DFT results

| Formula | Symmetry | System | Method | Mean outward NN displacement Δr around the defect [Å] | Greatest distance moved by any host atom [Å] |
|---|---|---|---|---|---|
| Sc₆CuTe₂ | P-62m | neutral Te vacancy, 27-atom host supercell | DFT-r2SCAN | -0.005 | 0.064 |
| Y₂Pt₄Ge₃Si | P-4m2 | neutral Ge vacancy (4-fold site), 30-atom host supercell | DFT-r2SCAN | -0.150 | 0.151 |
| Pt₁₃Ag₃ | P-6m2 | neutral Ag vacancy (site 1 of 2), 48-atom host supercell | DFT-r2SCAN | -0.079 | 0.088 |
| Zr₂CoSi | Pmc2₁ | neutral Si vacancy, 32-atom host supercell | DFT-r2SCAN | -0.029 | 0.187 |
| Mg₃GaAlN₄ | Cc | neutral Ga vacancy, 36-atom host supercell | DFT-PBEsol | 0.158 | 0.570 |
| LiBaSb | P6₃/mmc | neutral Li vacancy, 24-atom host supercell | DFT-PBEsol | 0.082 | 0.095 |
| CoGeTe | Pbca | neutral Te vacancy, 24-atom cell | DFT-r2SCAN | 0.148 | 0.220 |
| W₂TiMoTe₈ | P1 | neutral W vacancy, 24-atom host supercell | r²SCAN+rVV10 | -0.053 | 0.157 |
| Al₆PAs₃Sb₂ | Pm | neutral Sb vacancy (site 1 of 2), 24-atom host supercell | DFT-r2SCAN | -0.219 | 0.333 |
| LaYO₃ (lanthanum yttrium oxide) | P-6m2 | neutral Y vacancy, 45-atom host supercell | DFT-r2SCAN | 0.256 | 0.291 |
| InGa7P5As3 | Pm | neutral Ga vacancy (site 6 of 7), 32-atom cell | DFT-r2SCAN | -0.007 | 0.086 |
| NbRhPtPd | I-4m2 | neutral Rh vacancy, 32-atom host supercell | DFT-r2SCAN | -0.036 | 0.103 |
| ordered Ge₀.₂₅Si₀.₇₅ | Pmm2 | neutral Ge-on-Si antisite defect (next to 1 Ge and 3 Si), 32-atom host supercell | DFT-r2SCAN | 0.037 | 0.037 |
| Sc₄BiS₂ | P2₁/m | neutral Bi-on-Sc antisite defect (4-fold site), 28-atom host supercell | DFT-r2SCAN | 0.240 | 0.560 |
| ordered AlP₀.₇₅As₀.₂₅ | Pmm2 | neutral As-on-P antisite defect (site 1 of 2), 32-atom host supercell | DFT-HSE06 | 0.061 | 0.062 |
| Y5Ir2In4 | Pbam | neutral In vacancy (13-fold site), 44-atom cell | DFT-r2SCAN | -0.006 | 0.108 |
| Mg₂AsPO₇ | Cm | neutral O vacancy (site 2 of 5), 55-atom host supercell | DFT-HSE06 | -0.390 | 0.496 |
| ordered ZnSe₀.₇₅Te₀.₂₅ | Amm2 | neutral Zn vacancy (next to 3 Se and 1 Te), 32-atom host supercell | DFT-r2SCAN | -0.121 | 0.267 |
| Ti7VC2N6 | P1 | neutral Ti vacancy (site 7 of 7), 32-atom cell | DFT-r2SCAN | 0.057 | 0.116 |
| Ca₂RhIn₈ | P4/mmm | neutral Ca vacancy, 33-atom host supercell | DFT-r2SCAN | -0.098 | 0.141 |
| Zn₃GaAlN₄ | Cc | neutral N vacancy (site 1 of 4), 36-atom host supercell | DFT-r2SCAN | -0.108 | 0.297 |
| TaIrCoAl | P4mm | neutral Al vacancy, 32-atom host supercell | DFT-r2SCAN | -0.011 | 0.054 |
| ordered Hf₀.₅Zr₀.₅V₂ | F-43m | neutral Hf-on-vanadium antisite defect, 24-atom host supercell | DFT-r2SCAN | 0.188 | 0.207 |
| Nb₂WSi₆ | C222 | neutral Nb vacancy, 36-atom host supercell | DFT-r2SCAN | -0.091 | 0.164 |